C15 HfNi2 (space group Fd-3m), r2SCAN structure by LAK + Boltzmann transport with a constant mean free path (remark: the same calculation in r2SCAN missed its lab check; the mean Hall coefficient's sign depends on the scattering that is assumed) -> ordinary Hall effect (OHE) coefficient at 295 K (weak field, negative for electrons) 3.81 ×10⁻¹⁰ m³/C